Simulation summary

crystal  symmetry  case  theory  remark  result
(101) surface of α-cristobalite SiO2 with 4.9 Q³ silanols per nm²  -  reaction Y-O-H* + SiCl4 → Y-O-SiCl3* + HCl (next cycle's ligand exchange; following O-H* + YCp3 → O-Y(C5H5)2* + CpH and then O-Y(C5H5)2* + H2O → O-Y(C5H5)(OH)* + CpH and then O-Y(C5H5)(OH)* + H2O → O-Y(OH)2* + CpH; the grafted Y is bonded to three O and one OH of the surface), simulation box cross-sectional area: 1.63 nm2  r2SCAN+rVV10  not checked against measurements; a surface group had already gained or lost an atom, unlike in the equation; the starting fragment isn't quite the equation's  pre-reaction adsorption energy (negative = energetically favorable) -1.13 eV; E_rxn (non-interacting reactants to non-interacting products) -1.10 eV; energy change on going from infinitely separated reactants to surface-bound products, before any desorb -1.63 eV; gaseous product desorption energy 0.53 eV
h-BN  -  N_B center, N↑ − N↓ equivalent to 0 μB at q = +2 and 1 μB at q = +1  DD-r2SCAN  such values missed their lab check  E_rel (q = +2, from the q = +1 geometry) 0.51 eV; S (q = +2, from the q = +1 geometry) 3.9; effective vibrational quantum ħΩ at charge +2 along the generalized coordinate Q between charge states +2 and +1 117 meV; E_rel (q = +1, from the q = +2 geometry) 0.54 eV; S (q = +1, from the q = +2 geometry) 4.2; effective vibrational quantum ħΩ at charge +1 along the generalized coordinate Q between charge states +2 and +1 120 meV
the reaction CH3CHCHC* → CH2CHCHC* + H* on Al/Cu-terminated θ-CuAl2(101)  -  -  harmonic transition-state theory on RPBE//rev-vdW-DF2  the surface itself rearranges  log10(k_rev/s⁻¹) at 300 °C, per site at unit coverages 6.5
zinc-blende GaAs  F-43m  W on Ga's site, charge 0, spin 1/2, about D2d symmetry, nucleus: As with 1 W at 2.45 Å and 3 Ga at 2.47 Å, 2.45 Å from the atom with the most spin, mean of 4 alike  HSE06  the ground state is unsure  arsenic-75 quadrupolar coupling constant CQ -75.0 MHz; η 0.05; spin density integrated over the atom's Voronoi cell 0.000 electrons; site-projected net spin of s character (PAW sphere) -0.003 electrons; p-orbital spin population in the atom's PAW sphere -0.017 electrons; d-orbital spin population in the atom's PAW sphere 0.005 electrons
amorphous ternary oxide containing indium and zinc in a mole ratio of 1 to 5  -  Zn atom (bonded to 4 O at 1.90 to 2.10 Å), melt-quench model no. 3, without defects  HSE06 on r2SCAN geometries  such values missed their lab check; a learned potential made the glass  electric quadrupole interaction constant C_Q(⁶⁷Zn) 20.6 MHz
Ni(111) with a single adatom  -  reaction NiCl2(TMEDA)* → NiCl2(TMEDA)(g) (TMEDA = tetramethylethylenediamine) at the added Ni atom (originally bonded to 3 Ni), periodic surface cell, 1.30 nm² in area  RPBE//r2SCAN+rVV10  not checked against measurements; a state may be metastable  energy required for desorption of the etch product 0.22 eV
interstitial H in amorphous In2O3 (in cells of 150 atoms)  -  -  HISS  a learned potential made the glass; not checked against measurements; some of its traps are shallow in r2SCAN, and may ionise in a larger cell  spread (1σ) of the +1/-1 defect transition level over sites 0.30 eV; SD of the (+1/-1) CTL over sites, with any downhill hop taken in both charge states 0.29 eV
surface reaction N2H4(ads) → 2 NH2(ads) on Mo(110) with C6H6 preadsorbed at a coverage of 1.7 nm⁻²  -  slab area 1.75 × 10⁻¹⁴ cm² per cell  RPBE//rev-vdW-DF2  the clean surface's cell may differ in width  ΔETS relative to the clean surface (gas-phase reference for both) 0.45 eV